Calculated properties

the cesium cadmium zinc oxide Cs$_{2}$CdZn$_{2}$O$_{4}$ (space group C2/m, monoclinic) was studied in DFT-HSE06, where its maximum zone-centre vibrational frequency of the computational cell equals 471.8 cm⁻¹.
intermetallic TaCoRh (space group C2/m, monoclinic) was studied in SevenNet-0 (machine-learned potential), where its maximum zone-centre vibrational frequency of the computational cell equals 198.4 cm⁻¹ and its ΔE$_{mix}$ vs. C2/m TaRh$_{2}$ and C2/m TaCo$_{2}$ equals 28.61 meV atom⁻¹.
Li2MnSnSe4 (space group I-4) (-1.5% biaxial strain in the (001) plane) was studied in DFT-r2SCAN, where its maximum zone-centre vibrational frequency of the computational cell equals 351.4 cm⁻¹, its maximum local spin moment equals 4.408 μB, its energy difference ΔE with respect to the unstrained lattice equals 1.179 meV atom⁻¹ and its average of the two in-plane principal stresses (tension taken as positive) equals -0.504 GPa.
Within DFT-HSE06, the potassium magnesium silver telluride KMgAgTe$_{2}$ (space group I-4m2, tetragonal) is found to have a maximum zone-centre vibrational frequency of the computational cell of 253.2 cm⁻¹.